Calculated properties

CH₂N* dissociation to CH₂* + N* over Si-terminated HfSi(210) (lattice constants b < c < a) was studied in harmonic transition-state theory on r2SCAN+rVV10//rev-vdW-DF2 (remark: the same calculation in rev-vdW-DF2 missed its lab check on barriers), where its log10 of the forward rate constant in s⁻¹ (200 °C) equals -3.6, its log10 of the forward rate constant in s⁻¹ (300 °C) equals -0.6, its log10 of the forward rate constant in s⁻¹ (400 °C) equals 1.5 and its log10 of the backward rate constant in s⁻¹ (300 °C, per site at unit coverages) equals -6.4.

Within B3LYP-D4/C-PCM with no outer waters, [AsOCl(OH)]- (solvent: water) (trigonal-pyramidal geometry, singlet state) is found to have a O-H bond length of the most positive H of 0.974 Å, a zero-point energy of 42.8 kJ/mol and a coordination number of As of 3.

Within harmonic transition-state theory on r2SCAN+rVV10//rev-vdW-DF2, the reaction cyclo[C(CH2CH3)CH2CH2CHCH]* → EtCpH* + H* on Ir(211) (EtCpH: 1-ethylcyclopentadiene) (remark: the same calculation in rev-vdW-DF2 missed its lab check on barriers) is found to have a log10 of the forward rate constant in s⁻¹ (200 °C) of 12.6, a log10 of the forward rate constant in s⁻¹ (300 °C) of 12.6, a log10 of the forward rate constant in s⁻¹ (400 °C) of 12.6 and a log10 of the backward rate constant in s⁻¹ (300 °C, per site at unit coverages) of 4.0.

The reaction Hf* + 4 Cl* + Hacac(g) → Hf vacancy + HfCl3(acac)(g) + HCl(g) at a top Hf atom (originally bonded to 4 O and 3 Cl) on chlorinated m-HfO₂(1̄11) with 9.2 Cl/nm² (surface area of 1.31 nm² per cell) was studied in ωB97M-V//r2SCAN+rVV10 (remark: r2SCAN+rVV10 missed its lab check on which materials etch; includes the strain of a crowded layer; may include a rearrangement of the surface), where its overall reaction energy per atom removed equals 1.23 eV.